{"compound": "WF6 on an isolated monolayer of MoSe2", "system": "coverage 0.66 per nm², intact", "method": "r2SCAN+rVV10", "closest nonbonded contact between adsorbate W and surface Se [angstrom]": 4.39, "largest W-F bond length change upon adsorption [angstrom]": 0.003}